First-principles data

crystal	space group	method	elastic stiffness C44 [GPa]	elastic stiffness C55 [GPa]	elastic stiffness C66 [GPa]	elastic stiffness C14 [GPa]	elastic stiffness C15 [GPa]	elastic stiffness C16 [GPa]
triclinic Ti2O3	No. 2	r2SCAN+U	76.9	92.0	88.8	-5.9	12.8	12.4